* Cd1 Hg1 Te4 Zn2 (R3m), substitutional Ag on the Zn site (Ag_Zn) (site 2 of 2), 1 out of 8: HSE energy of substitution 1.42 eV
* La4 P2 Sb1 Se1 (P2/m), neutral Se-on-P antisite (Se_P) (site 1 of 2), 32-atom supercell, elemental reference states: PET-OMAD-S (machine-learned potential) ΔEf -1.14 eV
* Al1 Bi3 Cd3 Ga2 Te3 (Cm): HSE computed band gap Eg 0.00 eV
* Zr3Nb4N7 (Cm), neutral Zr vacancy (site 1 of 3), 42-atom cell, from the pure elements: r²SCAN ΔEf 2.15 eV
* Hf1 S3 (P2_1/m), substitutional Al on the Hf site (Al_Hf), 1 out of 8: rVV10 total magnetization of the cell 1 Bohr magnetons, largest local spin magnetic moment μ_spin 0.139 Bohr magnetons
* Hg4 S1 Se2 Te1 (P1), neutral Se vacancy (V_Se) (site 1 of 2), 32-atom supercell, elemental reference states: GGA-PBEsol ΔEf 1.39 eV
* Fe2Co3Ni4 (C2/m), (100) surface, 10.0 Å film: TM work function φ 4.48 eV
* ordered Ga2Se1.5Te1.5 (Cm), (010) surface plane, film 4.0 angstroms in thickness: HSE ionization energy 5.96 eV
* As (P-3m1), neutral N in an interstitial position (N_i), 36-atom supercell, elemental reference states: HSE06+D3(BJ) (remark: doubtful: it includes the strain energy of another functional's geometry) ΔEf 2.13 eV
* Al1 Fe1 Mn1 Mo1 V1 (R3m), (11-20) surface plane, film 8.1 angstroms in thickness: HISS work function φ 4.75 eV
* Ca4 Ir1 O6 (R-3c), substitutional Sr on the Ca site (Sr_Ca) (8-fold site), 1 out of 16: PET-OMat-S+D3(BJ) (machine-learned potential) energy of substitution 0.23 eV
* H2 K1 N1 (P2_12_12), (100) surface plane, film 9.2 angstroms in thickness: HSE12s electron affinity χ 1.02 eV
* Cd1 Pb1 Sn1 Te3 (Imm2), (100) surface plane, film 6.6 angstroms in thickness: PET-OMat-S (machine-learned potential) surface formation energy 0.37 J/m^2
* ε-FeSi-type NiSi, substitutional Be on the Ni site (Be_Ni), 1 out of 16: OFR2 DOS near EF (about ±0.4 eV) 0.387 states/eV per atom
* Ca1 Rh4 Sn2 Y1 (P-6m2), (11-20) surface plane, film 4.4 angstroms in thickness: GGA-PBEsol DOS near EF (about ±0.2 eV) 0.957 states/eV per atom
* Ni2 Si6 Ti1 (P-3m1), substitutional Hf on the Ti site (Hf_Ti), 1 out of 4: LDA DOS near EF (about ±0.4 eV) 0.395 states/eV per atom
* CoNi3Mn4 (Im-3m): RPA@PBEsol (remark: doubtful: it includes the strain energy of another functional's geometry) formation energy from the elements -0.17 eV atom⁻¹
* As2 Sc3 Se1 (Immm): rMS-RPBEl DOS near EF (about ±0.2 eV) 0.298 states/eV per atom
* Al5 Co2 Ni2 Pt1 (P4mm), neutral Pt-on-Co antisite (Pt_Co) (site 2 of 2), simulation box of 40 atoms: r²SCAN mean outward relaxation of the nearest neighbours around the defect 0.085 angstrom, maximum host-atom displacement 0.231 angstrom
* Sc3 Zr1 (P-6m2), (11-20) surface plane, film 8.1 angstroms in thickness: r2SCAN+SOC work function φ 3.16 eV
* Au1 Cu6 Sn5 (P-6m2), neutral Cu vacancy (V_Cu) (site 3 of 3), simulation box of 36 atoms: HSE DOS near EF (about ±0.4 eV) 0.298 states/eV per atom
* beta-Y2Si2O7, substitutional Ru on the Si site (Ru_Si), dopant: Ru, 10%: HSE a-axis lattice constant 6.839 angstrom, b 9.026 angstrom, lattice constant c 4.790 angstrom, mean dopant–neighbour distance over the 4 closest atoms 1.863 angstrom, ΔV/V (per-atom volumes) 1.171 %
* Hf5 N6 Y1 (C2/m): r2SCAN+SOC (remark: doubtful: it includes the strain energy of another functional's geometry) formation energy from the elements -1.90 eV atom⁻¹
* Cl6 Cs1 Sn1 Y1 (P312), (11-20) surface plane, film 10.8 angstroms in thickness: HSE (remark: doubtful: it includes the strain energy of another functional's geometry) surface formation energy 0.16 J/m^2
* Li2PtO3 (C2/m): SevenNet-0+D3(BJ) (machine-learned potential) bulk modulus B 93 GPa
* Pd4CuSn (C2/m), (010) surface, 17.2 Å film: AM05 (remark: doubtful: it includes the strain energy of another functional's geometry) surface formation energy 1.72 J/m^2
* Ag1 Mg4 Pd2 Rh1 (R-3m), neutral Mg-on-Ag antisite (Mg_Ag), 32-atom supercell, elemental reference states: GGA-PBEsol ΔEf 0.50 eV
* Hf1 O4 Sn1 (I-4m2), neutral O vacancy (V_O) (next to 1 Hf and 2 Sn), 30-atom supercell, elemental reference states: MACE-MPA-0+D3(BJ) (machine-learned potential) ΔEf 4.52 eV
* La3 Pd1, (100)-oriented film, ~7 Å thick, outermost La replaced by Y: r²SCAN DOS near EF (about ±0.2 eV) 1.152 states/eV per atom
* Ga2 Ge2 O7 (C2/m), (010) surface plane, film 4.3 angstroms in thickness: HSE ionization energy 7.67 eV
* Ga1 Pd2 Y1, (100)-oriented film, ~7 Å thick, outermost Ga replaced by In: HSE DOS near EF (about ±0.2 eV) 0.498 states/eV per atom
* Au7 Cu2 (P-62m), substitutional Hg on the Au site (Hg_Au) (12-fold site), 1 out of 21: BEEF-vdW DOS near EF (about ±0.4 eV) 0.303 states/eV per atom